compound; system; theory; remark; result
reaction Ti(NH2)Cp2* + H* → Ti(NH2)(Cp)* + CpH* on N/Ti-terminated TiN(100); -; rev-vdW-DF2; "the saddle is only one stage's, and another may be higher; the barrier may be far too high, as the path may not begin at the reactant's lowest pose; DFT didn't follow the whole path"; "Ti-C distance in the transition state (breaking bond) 2.35 Å; C-H distance in the transition state (forming bond) 1.41 Å; magnitude of the transition state's imaginary frequency (rigid slab) 1386 cm-1; net Bader charge on the adsorbate in the transition state -0.30 e; zero-point correction to the forward barrier -0.01 eV"
surface reaction Ti(C6H6)2* → Ti(C6H6)* + C6H6* over Si-terminated C54-phase TiSi2(111) pre-covered by 13.2 H atoms per square nanometre; 1.82 nm² cell; rev-vdW-DF2; "the layer has a lower arrangement that the search missed; the surface itself rearranges; counts from the reactant's rearranged layer; the search may have missed a lower arrangement of the layer; may include a further rebuilding of the surface; DFT didn't follow the whole path; the saddle is mainly another motion than the bond's breaking"; "Ti-C distance in the transition state (breaking bond) 2.31 Å; magnitude of the transition state's imaginary frequency (rigid slab) 85 cm-1; net Bader charge on the adsorbate in the transition state 0.78 e; zero-point correction to the forward barrier 0.06 eV"